DFT results

DFT-PBE predicts that lanthanum ferrite in Pm-3m, #221 has a net magnetic moment of 0.59 μB per atom. Measurements on LaFeO3 (orthorhombic perovskite, Pnma) find a saturation moment per atom of 0.0088 μB (single crystal, in a saturating field, weak ferromagnetic moment of canted antiferromagnet, bulk).
DFT-PBEsol predicts that Ta2Co12P7 in P-6 has a net magnetic moment of 0.12 μB per atom.
LDA (VWN) gives CrBr2 in C2/m (at 1.5 GPa) (remark: not the ground state) a net magnetic moment of 1.33 μB per atom.
DFT-PBEsol gives matlockite-type neodymium oxychloride (lattice parameters set to NdOBr values) a net magnetic moment of 1.00 μB per atom.
DFT-PBEsol predicts that beta-FeB in Pnma (-2.25% biaxial strain in the (001) plane) has a net magnetic moment of 0.57 μB per atom. Experimentally, unstrained FeB (FeB type, Pnma) has a saturation moment per atom of 0.56 μB (bulk magnetic measurements).
rev-vdW-DF2 predicts that westerveldite (iron arsenide) has a net magnetic moment of 0.00 μB per atom.
DFT-PBEsol predicts that rutile nickel fluoride (ε_[110] = -0.8%, uniaxial) has a net magnetic moment of 0.00 μB per atom.
revTPSS predicts that Mn2S3 in R-3c has a net magnetic moment of 0.00 μB per atom.
DFT-PBEsol predicts that Fe3Rh in Fm-3m, #225 (lattice parameters set to Fe3Al values) has a net magnetic moment of 2.16 μB per atom. When unstrained Fe0.75Rh0.25 (alloy) is measured, the saturation moment per atom is 2.39 μB (0 K).
DFT-PBE gives dysprosium oxide in P-3m1, #164 a net magnetic moment of 2.00 μB per atom.
DFT (LDA) gives MoSiO4 in Cmmm, #65 (lattice parameters set to MoGeO4 values) a net magnetic moment of 0.00 μB per atom.
DFT-PBE gives Nd2Zn3Tl3 in Pmmm (+1.6% biaxial strain in the (010) plane, other dimensions held) a net magnetic moment of 0.95 μB per atom.
WC predicts that Na2NiCoAs2 in P-4m2, #115 (-2.25% (110) biaxial strain) has a net magnetic moment of 0.28 μB per atom.
RPBE predicts that face-centered cubic cobalt (ferromagnetically ordered) has a net magnetic moment of 1.70 μB per atom. In experiments on Co (close-packed cubic, Fm-3m), the saturation moment per atom is 1.7 μB.
LAK predicts that W2CoAl5 in P4/mmm, #123 (ε_[100] = +1.5%, uniaxial) has a net magnetic moment of 0.25 μB per atom.
DFT-PBEsol gives LiFeS2O8 in C2/m, #12 (under 6 GPa) a net magnetic moment of 0.42 μB per atom.